| crystal | space group | functional | result |
|---|---|---|---|
| La2CuAu2 | C2/m | r2SCAN meta-GGA | DOS at E<sub>F</sub> with SOC 0.71 per eV per atom |
| monoclinic CuAu<sub>8</sub>Zn<sub>2</sub> | C2/m | r2SCAN meta-GGA | DOS at E<sub>F</sub> with SOC 0.27 per eV per atom |
| tetragonal Mg<sub>4</sub>NiPt<sub>3</sub> | I4/mmm | r2SCAN meta-GGA | DOS at E<sub>F</sub> with SOC 0.37 per eV per atom; cohesive energy including spin-orbit coupling 4.03 eV/atom |
| Hf3NbN | Pm-3m | r2SCAN meta-GGA | DOS at E<sub>F</sub> with SOC 0.51 per eV per atom; cohesive energy including spin-orbit coupling 6.62 eV/atom |
| Hf3MnCo8 | R3m | r2SCAN meta-GGA | DOS at E<sub>F</sub> with SOC 0.87 per eV per atom; cohesive energy including spin-orbit coupling 5.13 eV/atom |
| tetragonal Pd<sub>6</sub>InSb | P4/mmm | r2SCAN meta-GGA | DOS at E<sub>F</sub> with SOC 0.16 per eV per atom |
| cubic BaAu<sub>3</sub>As<sub>3</sub> | Pm-3n | r2SCAN+rVV10 | DOS at E<sub>F</sub> with SOC 0.32 per eV per atom |
| tetragonal Ti<sub>2</sub>AuIn | P4/mmm | r2SCAN meta-GGA | DOS at E<sub>F</sub> with SOC 0.52 per eV per atom |
| Sr2Au4GaAl3 | P-4m2 | r2SCAN meta-GGA | DOS at E<sub>F</sub> with SOC 0.44 per eV per atom |
| monoclinic NiBi<sub>3</sub>Te | P2<sub>1</sub>/m | r2SCAN+rVV10 | DOS at E<sub>F</sub> with SOC 0.40 per eV per atom |
| monoclinic Li<sub>3</sub>PuBr<sub>8</sub> | C2/m | r2SCAN+rVV10 | DOS at E<sub>F</sub> with SOC 0.54 per eV per atom |
| B2 OsSi | - | r2SCAN meta-GGA | DOS at E<sub>F</sub> with SOC 0.12 per eV per atom; cohesive energy including spin-orbit coupling 6.54 eV/atom |
| orthorhombic Nb<sub>12</sub>IrIn<sub>3</sub> | Pmmm | r2SCAN meta-GGA | DOS at E<sub>F</sub> with SOC 0.95 per eV per atom |
| tetragonal CeTl<sub>2</sub>Sn | P4/mmm | r2SCAN meta-GGA | DOS at E<sub>F</sub> with SOC 0.78 per eV per atom |
| HfRh5Zn2 | I4/mmm | r2SCAN meta-GGA | DOS at E<sub>F</sub> with SOC 0.46 per eV per atom; cohesive energy including spin-orbit coupling 4.99 eV/atom |
| hexagonal V<sub>4</sub>GaSnN<sub>2</sub> | P-6m2 | r2SCAN meta-GGA | DOS at E<sub>F</sub> with SOC 0.51 per eV per atom |